Computed values

Q: What does r2SCAN+rVV10 with HSE06 band edges give for IrP3(110) (Im-3) covered by HfGeTe4(010) (Cmc2_1)?
A: The valence band discontinuity ΔE_v (positive if higher in HfGeTe4) is -0.44 eV and the conduction band discontinuity ΔE_c (positive if higher in HfGeTe4) is -0.49 eV.

Q: What does r2SCAN+rVV10 with HSE06 band edges give for GaN(110) (F-43m) covered by MgWO4(010) (P2/c)?
A: The valence band discontinuity ΔE_v (positive if higher in MgWO4) is -1.86 eV and the conduction band discontinuity ΔE_c (positive if higher in MgWO4) is -0.05 eV.

Task: estimate the r2SCAN+rVV10 with HSE06 band edges result for MnTiO3(0001) (R-3) covered by CaMg2As2(0001) (P-3m1).
Answer: valence band discontinuity ΔE_v (positive if higher in CaMg2As2) 2.04 eV and conduction band discontinuity ΔE_c (positive if higher in CaMg2As2) 0.53 eV

Task: estimate the r2SCAN+rVV10 with HSE06 band edges result for ZnAl2Te4(100) (I-4) covered by NiO(100) (Fm-3m).
Answer: valence band discontinuity ΔE_v (positive if higher in NiO) 0.31 eV and conduction band discontinuity ΔE_c (positive if higher in NiO) 2.74 eV

Q: What does r2SCAN+rVV10 with HSE06 band edges give for CaO(100) (Fm-3m) covered by SiC2N4(100) (Pn-3m)?
A: The valence band discontinuity ΔE_v (positive if higher in SiC2N4) is 0.48 eV and the conduction band discontinuity ΔE_c (positive if higher in SiC2N4) is 0.73 eV.

Q: What does r2SCAN+rVV10 with HSE06 band edges give for RuSb2(010) (Pnnm) covered by Te(10-10) (P3_121)?
A: The valence band discontinuity ΔE_v (positive if higher in Te) is 0.33 eV and the conduction band discontinuity ΔE_c (positive if higher in Te) is 0.22 eV.

As measured, the interface of SrTiO3 with LaAlO3 has a valence band offset of 0.35 eV (SrTiO3's edge is the higher, LaAlO3 film grown by molecular beam epitaxy on SrTiO3, core-level photoemission).
Q: What does HSE06 give for R-3c LaAlO3(01-12) on Pm-3m SrTiO3(100), fit 3 (remark: this method missed its lab check)?
A: The valence band discontinuity ΔE_v (positive if higher in LaAlO3) is 0.47 eV and the conduction band discontinuity ΔE_c (positive if higher in LaAlO3) is 2.39 eV.

Q: What does r2SCAN+rVV10 with HSE06 band edges give for SrCaGe(101) (Pnma) covered by Cu2MgSiS4(110) (Pmn2_1)?
A: The valence band discontinuity ΔE_v (positive if higher in Cu2MgSiS4) is -2.01 eV and the conduction band discontinuity ΔE_c (positive if higher in Cu2MgSiS4) is 0.24 eV.